DFT results

Mo(110)/wz-Al0.67Sc0.33N(0001)/Mo(110) heterostructure under short-circuit conditions, 8 cation planes thick, ordered alloy with zigzag chains of the rarer cation, bcc Mo strained to fit the film, single domain, with Ti in place of the metal of the electrode's first plane at its top interface, polarized toward the top interface, at the interface that the polarization points away from; r²SCAN+rVV10 (remark: not checked against measurements; an interface reacted); areal density of contacts from the film's N to the electrode's Mo: 19.3 per nm²; shortest length of contacts from the film's N to the electrode's Mo: 2.07 Å; mean length of contacts from the film's N to the electrode's Mo: 2.33 Å; areal density of contacts from the film's Al to the electrode's Mo: 14.5 per nm²; shortest length of contacts from the film's Al to the electrode's Mo: 2.66 Å; mean length of contacts from the film's Al to the electrode's Mo: 2.95 Å